formula; symmetry; case; method; remark; result
orthorhombic BaBi₂O₅; Cmcm; electrons in the conduction band; HSE06 + SOC; -; "S at carrier concentration 1e+18 cm⁻³ and T = 600 K -9 μV/K; S at carrier concentration 1e+19 cm⁻³ and T = 600 K -21 μV/K; S at carrier concentration 1e+20 cm⁻³ and T = 600 K -87 μV/K; S at carrier concentration 1e+21 cm⁻³ and T = 600 K -34 μV/K"
triclinic CaAsO₃; P-1; electrons in the conduction band; HSE06 + SOC; -; "S at carrier concentration 1e+18 cm⁻³ and T = 600 K -716 μV/K; S at carrier concentration 1e+19 cm⁻³ and T = 600 K -518 μV/K; S at carrier concentration 1e+20 cm⁻³ and T = 600 K -322 μV/K; S at carrier concentration 1e+21 cm⁻³ and T = 600 K -140 μV/K"
PbFCl-type CaHCl; -; p-type transport; HSE06 + SOC; -; "S at carrier concentration 1e+18 cm⁻³ and T = 600 K 770 μV/K; S at carrier concentration 1e+19 cm⁻³ and T = 600 K 572 μV/K; S at carrier concentration 1e+20 cm⁻³ and T = 600 K 373 μV/K; S at carrier concentration 1e+21 cm⁻³ and T = 600 K 170 μV/K"
rhombohedral Cu₃NbTe₃S; R3m; electrons in the conduction band; HSE06 + SOC; -; "S at carrier concentration 1e+18 cm⁻³ and T = 600 K -691 μV/K; S at carrier concentration 1e+19 cm⁻³ and T = 600 K -493 μV/K; S at carrier concentration 1e+20 cm⁻³ and T = 600 K -296 μV/K; S at carrier concentration 1e+21 cm⁻³ and T = 600 K -114 μV/K"
monoclinic CaPb₂UO₆; P2₁/c; p-type transport; r²SCAN + SOC; -; "S at carrier concentration 1e+18 cm⁻³ and T = 600 K 692 μV/K; S at carrier concentration 1e+19 cm⁻³ and T = 600 K 494 μV/K; S at carrier concentration 1e+20 cm⁻³ and T = 600 K 299 μV/K; S at carrier concentration 1e+21 cm⁻³ and T = 600 K 125 μV/K"
triclinic ZnV₂O₆; P-1; electrons in the conduction band; r²SCAN + SOC; -; "S at carrier concentration 1e+18 cm⁻³ and T = 600 K -765 μV/K; S at carrier concentration 1e+19 cm⁻³ and T = 600 K -567 μV/K; S at carrier concentration 1e+20 cm⁻³ and T = 600 K -369 μV/K; S at carrier concentration 1e+21 cm⁻³ and T = 600 K -174 μV/K"
delafossite LuAgO₂; -; p-type transport; HSE06 + SOC; -; "S at carrier concentration 1e+18 cm⁻³ and T = 600 K 785 μV/K; S at carrier concentration 1e+19 cm⁻³ and T = 600 K 586 μV/K; S at carrier concentration 1e+20 cm⁻³ and T = 600 K 389 μV/K; S at carrier concentration 1e+21 cm⁻³ and T = 600 K 198 μV/K"
trigonal SrB₁₂H₁₂; P31c; p-type transport; r²SCAN + SOC; The holes are so heavy that they may hop rather than move in bands, which the calculation assumes; "S at carrier concentration 1e+18 cm⁻³ and T = 600 K 840 μV/K; S at carrier concentration 1e+19 cm⁻³ and T = 600 K 642 μV/K; S at carrier concentration 1e+20 cm⁻³ and T = 600 K 443 μV/K; S at carrier concentration 1e+21 cm⁻³ and T = 600 K 243 μV/K"
rhombohedral As₂Te₂S; R-3m; electrons in the conduction band; HSE06 + SOC; -; "S at carrier concentration 1e+18 cm⁻³ and T = 600 K -416 μV/K; S at carrier concentration 1e+19 cm⁻³ and T = 600 K -244 μV/K; S at carrier concentration 1e+20 cm⁻³ and T = 600 K -138 μV/K; S at carrier concentration 1e+21 cm⁻³ and T = 600 K -89 μV/K"
Tl2TeBr6; P4/mnc; holes; r²SCAN + SOC; -; "S at carrier concentration 1e+18 cm⁻³ and T = 600 K 768 μV/K; S at carrier concentration 1e+19 cm⁻³ and T = 600 K 570 μV/K; S at carrier concentration 1e+20 cm⁻³ and T = 600 K 371 μV/K; S at carrier concentration 1e+21 cm⁻³ and T = 600 K 166 μV/K"
CaMgP2Se6; R3; electrons; r²SCAN + SOC; -; "S at carrier concentration 1e+18 cm⁻³ and T = 600 K -661 μV/K; S at carrier concentration 1e+19 cm⁻³ and T = 600 K -462 μV/K; S at carrier concentration 1e+20 cm⁻³ and T = 600 K -264 μV/K; S at carrier concentration 1e+21 cm⁻³ and T = 600 K -78 μV/K"
monoclinic CuAlTeSe; Cc; p-type transport; HSE06 + SOC; -; "S at carrier concentration 1e+18 cm⁻³ and T = 600 K 579 μV/K; S at carrier concentration 1e+19 cm⁻³ and T = 600 K 385 μV/K; S at carrier concentration 1e+20 cm⁻³ and T = 600 K 216 μV/K; S at carrier concentration 1e+21 cm⁻³ and T = 600 K 101 μV/K"
rhombohedral SrIn₂P₂; R-3m; p-type transport; HSE06 + SOC; -; "S at carrier concentration 1e+18 cm⁻³ and T = 600 K 426 μV/K; S at carrier concentration 1e+19 cm⁻³ and T = 600 K 235 μV/K; S at carrier concentration 1e+20 cm⁻³ and T = 600 K 87 μV/K"
orthorhombic In₃(BF₄)F₂; Cmcm; electrons in the conduction band; r²SCAN + SOC; -; "S at carrier concentration 1e+18 cm⁻³ and T = 600 K -642 μV/K; S at carrier concentration 1e+19 cm⁻³ and T = 600 K -444 μV/K; S at carrier concentration 1e+20 cm⁻³ and T = 600 K -251 μV/K; S at carrier concentration 1e+21 cm⁻³ and T = 600 K -95 μV/K"
tetragonal LiY(BH₄)₄; P-42m; p-type transport; HSE06 + SOC; -; "S at carrier concentration 1e+18 cm⁻³ and T = 600 K 750 μV/K; S at carrier concentration 1e+19 cm⁻³ and T = 600 K 552 μV/K; S at carrier concentration 1e+20 cm⁻³ and T = 600 K 355 μV/K; S at carrier concentration 1e+21 cm⁻³ and T = 600 K 164 μV/K"
triclinic CaBi₂F₁₂; P-1; p-type transport; r²SCAN + SOC; The holes are so heavy that they may hop rather than move in bands, which the calculation assumes; "S at carrier concentration 1e+18 cm⁻³ and T = 600 K 922 μV/K; S at carrier concentration 1e+19 cm⁻³ and T = 600 K 724 μV/K; S at carrier concentration 1e+20 cm⁻³ and T = 600 K 525 μV/K; S at carrier concentration 1e+21 cm⁻³ and T = 600 K 326 μV/K"